DFT results

r2SCAN predicts that Fe on Ga's site next to Li on Ga's site in wurtzite GaN [P63mc] (charge -2, Cs symmetry, local vibrational mode: the 5th highest of 9, mainly a stretch of N-Li, in a phonon gap) has a fractional contribution to the kinetic energy of the mode from one nitrogen atom located 2.03 Å from the defect lithium of 0.45, a fraction of the mode's kinetic energy localized on the defect's Li atom of 0.11, a fractional contribution to the mode's kinetic energy from the larger contributor of 2 nitrogen atoms 2.02 Å from the defect's lithium of 0.09, a mode kinetic energy fraction on N at 2.02 Å from the defect Li atom (lower value of 2 such neighbors) of 0.06, a fractional contribution to the kinetic energy of the mode from one nitrogen atom located 2.05 Å from the defect lithium of 0.04 and a squared amplitude of the normalized mass-weighted eigenvector on a Ga atom close to the defect of 0.02.